Calculated properties

r²SCAN ΔSCF on HSE06 geometries predicts that an O atom (bonded to 3 Al at 1.75 to 1.86 Å; 2.6 Å from the defect's centre; 4.9 Å into the amorphous Al2O3 from the interface) at an O vacancy with added H (charge +3; 4.7 Å into the amorphous Al2O3 from the interface) in a stack of amorphous Al2O3 on amorphous In3GaZn2O8 (remark: atoms' shifts narrowly missed their lab check; one small model of the interface; includes a wider rearrangement of the stack; atoms move off their sites; the passivant doesn't stay bonded at the defect) has a core-level O 1s binding-energy shift (relative to the same atom without the defect) of 2.13 eV.

HSE06 ΔSCF on r²SCAN+rVV10 geometries gives an O atom (in CO2; bonded to C) of reacted CO2 (inserted into a surface Si-Si bond) on Si(100)(2×1) with 0.5 ML NH$_2$ and 0.5 ML H paired on each dimer, with NH$_2$ confined to one side of the row (surface coverage 0.85 nm⁻²) (remark: not checked against measurements; other products may be lower; less sure, as electrons probably drifted into a level that the hole pulls down) a core-level O 1s binding-energy shift (relative to O bonded to C in gaseous CO2) of -6.14 eV.

r²SCAN ΔSCF on r²SCAN+rVV10 geometries gives an O atom (in O2; bonded to O, and to Pd of the surface) of reacted O3 (split into O2 (on Pd) and O (on Pd)) on clean Pd(111) (surface coverage 0.95 nm⁻²) (remark: not checked against measurements; other products may be lower) a core-level O 1s binding-energy shift (relative to O bonded to O in gaseous O3, after adding the adsorbate-free surface's work function) of -5.92 eV, an initial-state part of the O 1s shift (relative to O bonded to O in gaseous O3, after adding the adsorbate-free surface's work function) of -0.59 eV and a final-state (screening) part of the O 1s shift (relative to O bonded to O in gaseous O3, after adding the adsorbate-free surface's work function) of -5.33 eV.

HSE06 ΔSCF on r²SCAN geometries predicts that an O atom (of a hydroxyl; neighbours Zn at 2.01 Å (which has 4 O), In at 2.10 Å (5 O), In at 2.54 Å (6 O); H at 0.997 Å; 1.0 Å from the defect) at interstitial H (charge +1; as a hydroxyl; nearest metals Zn at 2.3 Å, Zn at 2.5 Å, In at 2.8 Å, In at 2.8 Å and In at 3.0 Å) in amorphous In-Zn mixed oxide with a molar In-to-Zn ratio of 1:3 (remark: a learned potential made the glass; includes a lasting rearrangement of the glass; without the cell's charged background, about 0.2 eV higher per unit of positive charge) has a core-level O 1s binding-energy shift (relative to its element's mean in the defect-free film) of 1.01 eV.

LAK ΔSCF on r²SCAN geometries gives an O atom (neighbours Ga at 1.91 Å (which has 5 O), Ga at 1.96 Å (5 O), Ga at 1.99 Å (5 O); 2.78 Å from the defect) at interstitial H (charge -1; as H on metal; nearest metals Ga at 1.5 Å, Ga at 2.5 Å, Ga at 2.8 Å, Ga at 3.0 Å and Ga at 3.2 Å) in amorphous-phase Ga$_2$O$_3$ (remark: not checked against measurements; a learned potential made the glass; usually not the lowest form at this charge; includes a lasting rearrangement of the glass; without the cell's charged background, about 0.2 eV higher per unit of positive charge) a core-level O 1s binding-energy shift (relative to its element's mean in the defect-free film) of -0.93 eV.

LAK ΔSCF on r²SCAN geometries gives an O atom (bonded to 3 W at 2.08 to 2.29 Å and 1 Zr at 2.22 Å; 1.4 Å from the defect's centre; 0.3 Å outside the electrode's outer plane that the polarization points towards) at a W vacancy (in the electrode's outer plane that the polarization points towards) in a stack of slab of orthorhombic Hf$_{0.5}$Zr$_{0.5}$O$_2$ between the (001) faces of two tungsten electrodes, with a further 6.0 O atoms per square nanometre (remark: atoms' shifts narrowly missed their lab check; one small model of the interface; the stack has a lower, rebuilt form; includes a wider rearrangement of the stack; atoms move off their sites; the shift's zero is unsure by a few tenths of an eV) a core-level O 1s binding-energy shift (relative to the mean line 3 to 5.5 Å from the metal in the orthorhombic Hf0.5Zr0.5O2 without the defect) of -0.40 eV.

PBEsol ΔSCF on r²SCAN+rVV10 geometries predicts that a surface O atom (bonded to 3 La, and to Si of the adsorbate; 0.6 Å above the adsorbate-free surface's top heavy atom) beside reacted SiHCl3 (split into Cl2HSi (on La and O) and Cl (on La)) on clean (0001) surface of hexagonal La$_2$O$_3$ (surface coverage 0.83 nm⁻²) (remark: its lab check passed, but had no case like this; the substrate's O line converged slowly; other products may be lower; a little less sure, as it converged slowly) has a core-level O 1s binding-energy shift (relative to the substrate's own line) of 2.39 eV.

LAK ΔSCF on r²SCAN geometries predicts that an O atom (bonded to 1 Si at 1.75 Å and 3 Hf at 2.17 to 2.35 Å; bonded to the added Si; 4.1 Å into the monoclinic HfO2(010) from the electrode's outer plane) at Si on Hf's site (3.2 Å into the monoclinic HfO2(010) from the electrode's outer plane) in a stack of monoclinic HfO$_2$(010) film contacted on both sides by Pt(111) (remark: atoms' shifts narrowly missed their lab check; one small model of the interface; atoms move off their sites) has a core-level O 1s binding-energy shift (relative to the same atom without the defect) of 1.40 eV.